Simulation summary

alpha-quartz SiO2, Ge substitutional on Si paired with the O self-interstitial, charge +1, spin 1/2, about C1 symmetry, nucleus: O with 1 O at 1.31 Å and 1 Si at 1.76 Å, part of the defect, 1.31 Å from the atom with the most spin by r2SCAN on HSE06 geometries (remark: in a test radical the isotropic part was over 25% off the all-electron value) → ¹⁷O hyperfine coupling (Axx + Ayy + Azz)/3 -63.3 MHz, anisotropic ¹⁷O hyperfine coupling constant b (A∥ = a + 2b) -79.6 MHz